Calculated properties

r²SCAN gives a Zn atom (bonded to 4 O; 3.18 Å from the defect) at interstitial H (charge -1; as H on metal; nearest metals In at 2.0 Å, In at 2.0 Å, Ga at 2.6 Å, Zn at 3.2 Å and In at 3.3 Å) in a-InGaZnO (In:Ga:Zn = 2:3:1) (remark: such values missed their lab check; a learned potential made the glass; usually not the lowest form at this charge) a C_Q(⁶⁷Zn) of -21.6 MHz and a quadrupolar asymmetry of 0.57.
HSE06 on r²SCAN geometries predicts that a Zn atom (bonded to 5 O; to 4 O without the defect; 3.99 Å from the defect) at interstitial H (charge -1; as a hydroxyl; nearest metals Zn at 2.3 Å, Zn at 2.4 Å, Zn at 2.6 Å, Ga at 2.6 Å and Zn at 2.6 Å) in amorphous Ga-Zn oxide (Ga:Zn = 1:5) (remark: such values missed their lab check; a learned potential made the glass; metals trap two of the electrons, and in HSE06 such forms are almost never as stable as charge +1; includes a lasting rearrangement of the glass) has a C_Q(⁶⁷Zn) of -26.4 MHz.
r²SCAN predicts that a Zn atom (bonded to 4 O; to 5 O without the defect; 3.74 Å from the defect) at interstitial H (charge -1; as H on metal; nearest metals Zn at 1.6 Å, Zn at 1.7 Å, Ga at 2.5 Å, Zn at 2.5 Å and Ga at 3.0 Å) in amorphous In-Ga-Zn oxide (In:Ga:Zn = 2:1:3) (remark: such values missed their lab check; a learned potential made the glass; usually not the lowest form at this charge) has a C_Q(⁶⁷Zn) of 17.9 MHz and a quadrupolar asymmetry of 0.14.
r²SCAN predicts that a Zn atom (bonded to 4 O; 3.84 Å from the defect) (the higher in coupling of 2 such) at interstitial H (charge -1; as a hydroxyl; nearest metals Zn at 2.0 Å, Zn at 2.3 Å, Zn at 2.5 Å, Zn at 2.5 Å and Zn at 2.8 Å) in amorphous In-Zn oxide (In:Zn = 1:5) (remark: such values missed their lab check; a learned potential made the glass; it may ionize in a larger cell; metals trap two of the electrons, and in HSE06 such forms are almost never as stable as charge +1) has a C_Q(⁶⁷Zn) of 28.6 MHz and a quadrupolar asymmetry of 0.56.
HSE06 on r²SCAN geometries predicts that a Zn atom (bonded to 4 O; 3.46 Å from the defect) at an O vacancy holding one H (charge +1; as H on metal; the missing O was bonded to 2 Ga and 1 Zn; nearest metals Ga at 1.7 Å, Zn at 2.1 Å, Ga at 2.4 Å, Zn at 3.5 Å and Zn at 3.6 Å) in amorphous In-Ga-Zn oxide (In:Ga:Zn = 1:1:2) (remark: such values missed their lab check; a learned potential made the glass) has a C_Q(⁶⁷Zn) of -12.1 MHz.
r²SCAN gives a Zn atom (bonded to 4 O at 1.94 to 2.00 Å) in amorphous ternary oxide containing indium and zinc in a mole ratio of 1 to 2 (pristine structure from quench run 7) (remark: such values missed their lab check; a learned potential made the glass; the sign means little, as η is near 1) a C_Q(⁶⁷Zn) of -16.5 MHz and a quadrupolar asymmetry of 0.90.
r²SCAN gives a Zn atom (bonded to 4 O at 1.94 to 2.17 Å) in a-InGaZnO (In:Ga:Zn = 5:1:6) (pristine structure from quench run 7) (remark: such values missed their lab check; a learned potential made the glass; the sign means little, as η is near 1) a C_Q(⁶⁷Zn) of 25.0 MHz and a quadrupolar asymmetry of 0.91.
HSE06 on r²SCAN geometries predicts that a Zn atom (bonded to 4 O at 1.95 to 2.07 Å) in amorphous ternary oxide containing indium and zinc in a mole ratio of 1 to 3 (pristine structure from quench run 7) (remark: such values missed their lab check; a learned potential made the glass) has a C_Q(⁶⁷Zn) of -21.1 MHz.
HSE06 on r²SCAN geometries gives a Zn atom (bonded to 4 O; 3.13 Å from the defect) at interstitial H (charge -1; as H on metal; nearest metals Ga at 1.6 Å, Ga at 2.7 Å, Zn at 3.0 Å, Zn at 3.0 Å and Ga at 3.1 Å) in amorphous ternary oxide containing gallium and zinc in a mole ratio of 2 to 1 (remark: such values missed their lab check; a learned potential made the glass; usually not the lowest form at this charge) a C_Q(⁶⁷Zn) of -23.4 MHz.
r²SCAN gives a Zn atom (bonded to 4 O at 1.88 to 2.04 Å) in amorphous In-Ga-Zn oxide (In:Ga:Zn = 1:3:6) (defect-free, quenched sample 5) (remark: such values missed their lab check; a learned potential made the glass) a C_Q(⁶⁷Zn) of -20.7 MHz and a quadrupolar asymmetry of 0.70.
r²SCAN gives a Zn atom (bonded to 4 O at 1.87 to 2.08 Å) in amorphous ternary oxide containing gallium and zinc in a mole ratio of 1 to 2 (pristine structure from quench run 7) (remark: such values missed their lab check; a learned potential made the glass) a C_Q(⁶⁷Zn) of -29.9 MHz and a quadrupolar asymmetry of 0.81.
HSE06 on r²SCAN geometries gives a Zn atom (bonded to 4 O at 1.93 to 2.13 Å) in amorphous In-Ga-Zn oxide (In:Ga:Zn = 1:1:4) (defect-free, quenched sample 6) (remark: such values missed their lab check; a learned potential made the glass) a C_Q(⁶⁷Zn) of 29.3 MHz.